Computed values

Q: What does r²SCAN give for Sc3TiPt4 (I4/mmm)?
A: The worst-axis ρ_0λ is 10.4 ×10⁻¹⁶ Ω m².

Q: What does r2SCAN shifted to the HSE06 gap give for Li6Sr3Nb2O11 (Pmma)?
A: The refractive index along the a axis at 589 nm is 1.94, the n (E ∥ b, λ = 589 nm) is 1.91 and the real part of the refractive index for E ∥ c at 589 nm is 1.95.

Task: estimate the r²SCAN result for CSi₂ThV₂ (P4/mmm, tetragonal).
Answer: N(E_F) with SOC 0.54 per eV per atom

Task: estimate the r²SCAN result for Sr2Ni3ZnGe4 (P-4m2).
Answer: volume 18 Å³/atom

Q: What does r²SCAN give for Ga₅InSr₅ (P6̄m2, hexagonal)?
A: The worst-axis ρ_0λ is 31.0 ×10⁻¹⁶ Ω m².

Task: estimate the r²SCAN result for GaRh₃Zn₂ (Cmmm, orthorhombic).
Answer: reflectivity at 450 nm 50 %, reflectivity at 550 nm 49 %, reflectivity at 633 nm 47 % and reflectivity at 650 nm 48 %

Q: What does r²SCAN give for IrNiSi₂Sr (I4̄m2, tetragonal)?
A: The calculated density is 7.56 g/cm^3.

Q: What does r²SCAN give for NiRh₂Sn (I4/mmm, tetragonal)?
A: The EFG tensor eigenvalue V_zz for Rh is 3.37 ×10²¹ V/m², the EFG asymmetry (Rh) is 0.00, the EFG tensor eigenvalue V_zz for Ni is 4.74 ×10²¹ V/m², the EFG asymmetry (Ni) is 0.00, the absolute value of eQV_zz/h at the nickel nucleus is 18.6 MHz and the max. NQR freq. (Ni) is 9.29 MHz.

Q: What does r²SCAN give for CaCs₂F₁₂Pd₃ (R3̄m, rhombohedral)?
A: The nearest-neighbour Pd–F distance is 2.00 Å, the nearest-neighbour Ca–F distance is 2.25 Å and the nearest-neighbour Cs–F distance is 3.19 Å.

Task: estimate the r²SCAN result for Mn₃Pd₅ (P4/mmm, tetragonal).
Answer: largest spin magnetic moment in an atom-centered sphere 4.08 μB
When Mn3Pd5 (orthorhombic, Cmmm) is measured, the ordered moment is 4.2 μB (powder, for Mn, one of two inequivalent Mn sites, neutron diffraction).

Q: What does r2SCAN+rVV10 give for Ba₂Se₅ZnZr (Cmc2₁, orthorhombic)?
A: The E_above_hull is 24 meV/atom, the cohesive energy is 4.64 eV atom⁻¹ and the calculated density is 5.49 g/cm^3.

Task: estimate the r2SCAN+rVV10 result for K3Pu3TeS8 (R-3m).
Answer: net magnetization 0.41 T